{"formula": "AlSc", "sg": "Pm-3m, cubic", "case": "Cu in solid solution, rich limits set by the pure elements or spontaneous vacancies, ignoring other compounds", "xc": "RPBE on r2SCAN geometries", "remark": "the same calculation in r2SCAN missed its lab check; may not be converged with the cell's size; this route is in doubt", "activation energy for Sc-vacancy-mediated diffusion at equilibrium under Sc-rich conditions, referenced to the most stable site [eV]": 3.68, "Al-rich equilibrium activation enthalpy of diffusion via V_Sc, with its most stable site as the zero of energy [eV]": 1.54}